DFT results

Q: What does PBEsol give for Zr$_2$ZnN (11$\bar{2}$0) in R$\bar{3}$m (9.8 Å thick film)?
A: The work function φ is 3.25 eV.

Q: What does HSE06 give for Y$_3$AsS$_2$ (10$\bar{1}$0) in P$\bar{3}$m1 (13.6 Å thick film)?
A: The calculated E$_g$ is 0.00 eV.

Q: What does r2SCAN give for a Si-for-Sb substitution in Ba$_2$Sr$_2$Sb$_2$O in I4/mmm (1 in every 10 substituted) (remark: doubtful)?
A: The energy of substitution is 2.99 eV.

Q: What does BEEF-vdW give for NbRu$_4$CuAl$_4$ (010) in Amm2 (4.2 Å thick film)?
A: The work function φ is 4.83 eV.

Q: What does HSE06 give for the (10-11) surface of AlB2-type TaB2 in P6/mmm (12.4 Å film)?
A: The work function φ is 4.38 eV.
As measured, TaB2 (P6/mmm) has a work function of 4.09 eV (298 K).

Task: estimate the HSE06 result for a Na-for-Ti substitution in cubic Laves phase TiCr$_2$ (1 in every 8 substituted).
Answer: energy of substitution 5.65 eV

Task: estimate the r2SCAN result for MnFe3Co2 in Cmmm.
Answer: magnetic moment 2.47 μB per atom

Q: What does r2SCAN+rVV10 give for CaHOF (100) in Pmn2$_1$ (10.6 Å thick film)?
A: The EA is 1.18 eV.

Q: What does PBEsol give for BaScCuSe$_3$ in Cmcm?
A: The ΔH$_f$ is -1.53 eV atom⁻¹.

Q: What does PBEsol give for a neutral Si vacancy (site 2 of 4) in TiNi$_3$Si$_4$ in Pm (32 atoms per supercell)?
A: The average DOS within approximately ±0.4 eV of the Fermi level is 0.563 states/eV per atom.

Q: What does r2SCAN+SOC give for Hf$_2$Nb$_2$C$_3$ (001) in C2/m (16.0 Å thick film)?
A: The calculated E$_g$ is 0.00 eV.

Task: estimate the r2SCAN result for PuOF (100) in P4/nmm (5.9 Å thick film) (remark: doubtful: it includes the strain energy of another functional's geometry).
Answer: surface energy per unit area 0.85 J/m²